With BEEF-vdW, we obtain for a neutral N self-interstitial (Nᵢ) in GaIn₆N₈Sc (C2/m, No. 12) (32-atom supercell, referenced to the pure elements) (remark: doubtful: it includes the strain energy of another functional's geometry) a defect formation energy of 2.89 eV.
With LDA, we obtain for the neutral S vacancy (V_{S}) in SSe₃Zn₄ (Cm, No. 8) (32-atom supercell, referenced to the pure elements) (remark: doubtful: it includes the strain energy of another functional's geometry) a defect formation energy of 4.40 eV.
Calculations on a neutral Pd vacancy (site 6 of 7) in Pd11In5 (P2/m) (32-atom cell, In-rich) with SCAN+rVV10 (remark: doubtful: it includes the strain energy of another functional's geometry) yield a defect formation energy of 0.64 eV.
Calculations on a neutral Mo-on-Ru antisite in Mo5RuIrAl (Pmm2) (32-atom cell, from the pure elements) with PBEsol yield a defect formation energy of -0.09 eV.
Calculations on a neutral P-on-In antisite defect (P_{In}) in AlGa₂InP₄ (Pmm2, No. 25) (32-atom supercell, referenced to the pure elements) with PBEsol yield a defect formation energy of 2.07 eV.
Calculations on the neutral Ge vacancy (V_{Ge}) (site 2 of 4) in CGe₄Si₁₁ (Cm, No. 8) (32-atom supercell, referenced to the pure elements) with r2SCAN yield a defect formation energy of 2.98 eV.
With revTPSS, we obtain for a neutral Rh-on-Sb antisite defect (Rh_{Sb}) in InNb₂Rh₂Sb (I-42d, No. 122) (24-atom supercell, referenced to the pure elements) (remark: doubtful: it includes the strain energy of another functional's geometry) a defect formation energy of 4.14 eV.
With SevenNet-0 (machine-learned potential), we obtain for the neutral Te vacancy (Vac_{Te}) (next to 1 V and 2 Zr) in a sheet of Te₄VZr (36-atom supercell, referenced to the pure elements) a defect formation energy of 1.15 eV.
Calculations on a neutral Al self-interstitial (Alᵢ) in Al₁₁FeLa (P-1, No. 2) (26-atom supercell, referenced to the pure elements) with PET-MAD-S 1.6 (machine-learned potential) yield a defect formation energy of 2.68 eV.
Calculations on a neutral Cd-on-S antisite defect (Cd_{S}) (next to 1 Be) in BeCd₃S₂Te₂ (R3m, No. 160) (32-atom supercell, referenced to the pure elements) with HSE06 (remark: doubtful: it includes the strain energy of another functional's geometry) yield a defect formation energy of 4.69 eV.
With rVV10, we obtain for the neutral H vacancy (V_{H}) (site 4 of 4) in FH₄MnO₅P (P-1, No. 2) (24-atom supercell, referenced to the pure elements) a defect formation energy of 1.04 eV.
Calculations on the neutral Cl vacancy (V_{Cl}) (site 1 of 2) in AgCl₆Na₂Pb (R3, No. 146) (30-atom supercell, referenced to the pure elements) with PBEsol yield a defect formation energy of 0.90 eV.
With r²SCAN+SOC, we obtain for a neutral Ir-on-Si antisite in TaIrSi (Pnma) (24-atom cell, from the pure elements) (remark: doubtful: it includes the strain energy of another functional's geometry) a defect formation energy of 2.24 eV.
Calculations on the neutral P vacancy (V_{P}) in antimony phosphide (SbP) (R3m, No. 160) (32-site supercell, μ_Sb at the Sb-rich limit) with r²SCAN+D3(BJ)-ATM (remark: doubtful) yield a defect formation energy of 1.56 eV.
Calculations on the neutral Ga vacancy (V_{Ga}) (site 1 of 6) in As₂Ga₆P₃Sb (Pm, No. 6) (24-atom supercell, referenced to the pure elements) with LDA (remark: doubtful: it includes the strain energy of another functional's geometry) yield a defect formation energy of 3.66 eV.
Calculations on a neutral Se-on-Te antisite (site 1 of 2) in Pb6SSe3Te2 (P4mm) (24-atom cell, from the pure elements) with MS-PBEl (remark: doubtful: it includes the strain energy of another functional's geometry) yield a defect formation energy of -0.29 eV.
With MACE-MPA-0+D3(BJ) (machine-learned potential), we obtain for the neutral Hf vacancy (V_{Hf}) in HfLa₂O₇Zr (Imma, No. 74) (44-atom supercell, referenced to the pure elements) a defect formation energy of 16.24 eV.
With TPSS, we obtain for the neutral B vacancy (V_{B}) in B₆NbTa₂ (P-31m, No. 162) (27-atom supercell, referenced to the pure elements) (remark: doubtful: it includes the strain energy of another functional's geometry) a defect formation energy of 0.00 eV.
Calculations on a neutral Zn vacancy in Y3AuZn2 (P4/mmm) (24-atom cell, from the pure elements) with PET-OMat-S (machine-learned potential) yield a defect formation energy of 1.37 eV.
Calculations on the neutral Mg vacancy (V_{Mg}) (11-fold site) in Ag₄BaMg₆ (P-6m2, No. 187) (33-atom supercell, referenced to the pure elements) with r2SCAN yield a defect formation energy of 1.25 eV.
With PBEsol, we obtain for the neutral Mn vacancy (V_{Mn}) in Mg₂MnNi₃ (P6₃/mmc, No. 194) (36-atom supercell, referenced to the pure elements) a defect formation energy of 1.37 eV.
With SG4, we obtain for a neutral Ga self-interstitial (Gaᵢ) in GaGeMg₂ (P2₁/m, No. 11) (32-atom supercell, referenced to the pure elements) (remark: doubtful: it includes the strain energy of another functional's geometry) a defect formation energy of 1.02 eV.
With PBEsol, we obtain for the neutral Zn vacancy (V_{Zn}) (next to 2 Zn) in AlSr₃Zn₃ (P-1, No. 2) (28-atom supercell, referenced to the pure elements) a defect formation energy of 0.67 eV.
With PBEsol, we obtain for the neutral Ru vacancy (V_{Ru}) in NbRuTiW (Pmmm, No. 47) (32-atom supercell, referenced to the pure elements) a defect formation energy of 3.38 eV.